Relaxed structures from a DFT study of an ordered monolayer of the thiol C10H5F17S (R-SH → RS* + ½ H2, R = 1H,1H,2H,2H-perfluorodecyl) on bare ZrN(100)

They can include metastable forms, forms that only their symmetry keeps from distorting, and reference structures, such as a clean host or a free molecule. Many lattices were held, and may come from another functional. Learned potentials proposed many of the starting structures, and made any amorphous part.

A slab (20 C, 34 F, 8 H, 28 N, 2 S and 28 Zr atoms), relaxed in rev-vdW-DF2 with the first 28 atoms held:
120
Lattice="-6.2836 8.0789 0 -6.2836 -3.5906 0 0 0 42" pbc="T T F"
Zr -6.732 -1.347 1
N -4.488 -0.898 1
Zr -2.244 -0.449 1
N 0 0 1
N -7.181 0.898 1
Zr -4.937 1.346 1
N -2.693 1.795 1
N -9.874 2.693 1
Zr -7.63 3.142 1
N -5.386 3.591 1
Zr -3.142 4.039 1
Zr -10.323 4.937 1
N -8.079 5.386 1
Zr -5.835 5.835 1
N -6.732 -1.347 3.289
Zr -4.488 -0.898 3.289
N -2.244 -0.449 3.289
Zr 0 0 3.289
Zr -7.181 0.898 3.289
N -4.937 1.346 3.289
Zr -2.693 1.795 3.289
Zr -9.874 2.693 3.289
N -7.63 3.142 3.289
Zr -5.386 3.591 3.289
N -3.142 4.039 3.289
N -10.323 4.937 3.289
Zr -8.079 5.386 3.289
N -5.835 5.835 3.289
Zr -6.732 -1.351 5.607
Zr -2.231 -0.434 5.578
N -7.177 0.889 5.609
Zr -4.937 1.334 5.565
N -2.699 1.793 5.644
N -9.883 2.694 5.639
Zr -7.654 3.121 5.593
N -5.394 3.587 5.613
Zr -3.139 4.033 5.604
Zr -10.334 4.945 5.569
N -8.077 5.387 5.628
Zr -5.821 5.847 5.563
N -4.484 -0.893 5.656
N -12.56 4.49 5.653
N -2.176 -0.487 7.811
Zr -7.218 0.895 7.82
N -4.991 1.378 7.789
Zr -5.394 3.579 7.775
N -10.285 5.004 7.797
Zr -8.074 5.373 7.782
N -5.872 5.779 7.798
N -6.721 -1.358 7.933
Zr -4.472 -0.854 7.904
Zr -2.684 1.762 7.902
Zr -9.905 2.698 7.905
N -7.647 3.141 7.925
N -3.164 4.028 7.947
Zr -12.519 4.486 7.915
S -3.379 0.377 10.174
F -7.074 0.649 10.237
S -11.092 3.789 10.165
H -4.955 2.175 10.42
H -6.403 5.571 10.474
C -4.471 1.48 11.133
C -5.792 6.195 11.156
F -7.092 2.531 11.444
F -9.241 0.737 11.469
H -1.008 -0.365 11.576
C -6.917 1.176 11.555
H -5.113 5.528 11.706
H -3.821 2.088 11.767
H -5.455 -0.299 11.984
C -5.538 0.799 12.02
F -8.577 5.522 12.059
C -6.681 6.977 12.125
C -8.158 0.603 12.3
F -7.937 -0.734 12.517
H -6.053 7.526 12.848
C -7.638 6.094 12.896
H -5.432 1.107 13.072
F -2.611 -0.041 13.446
F -9.05 2.52 13.382
F -6.974 5.047 13.514
C -8.53 1.293 13.657
F -4.261 3.58 13.678
F -4.349 -2.003 13.843
C -2.113 -1.19 14.007
F -7.392 1.454 14.402
C -3.274 4.046 14.509
C -9.579 6.158 14.718
F -2.608 2.98 15.03
F -7.482 7.245 14.968
F -9.196 4.896 15.061
F -4.739 5.825 15.092
F -6.129 -0.98 15.636
C -3.973 4.851 15.66
F -3.788 0.162 15.811
F -5.951 3.533 15.827
C -3.789 -1.189 16.021
F -5.367 -2.958 16.31
F -9.293 1.847 16.432
C -5.233 -1.609 16.457
C -4.903 3.98 16.582
F -2.925 -1.477 17.038
F -4.213 2.9 17.048
F -5.888 5.995 17.471
F -1.452 1.37 17.588
F -7.603 -0.006 17.74
F -7.786 4.101 17.741
C -5.471 4.746 17.828
C -5.576 -1.239 17.944
C -7.116 -1.183 18.226
F -5.047 -0.014 18.236
C -6.682 4.028 18.513
F -5.009 -2.169 18.768
F -6.397 2.727 18.753
F -4.475 4.864 18.753
C -7.502 -1.264 19.738
F -6.939 4.641 19.69
F -2.531 2.624 19.87
F -1.008 1.088 20.229
F -6.781 -0.375 20.459
